Calculated properties

I adatom on Rh(111) by rev-vdW-DF2 (remark: this method missed its lab check) -> adsorption energy (negative values indicate binding) -3.40 eV, E_f (vs. HI(g), H2(g)) -2.27 eV
free-standing slab model of the anatase (I41/amd) TiO2 (112) surface containing 3 cation layers, adsorbate-free by one-shot HSE06 on r2SCAN+rVV10 orbitals and geometries (remark: not checked against measurements; one-shot gaps come out too wide in this compound; the k-mesh can miss a band edge) -> electron affinity averaged over both surfaces 4.33 eV, computed energy band gap (counting any surface states) 4.63 eV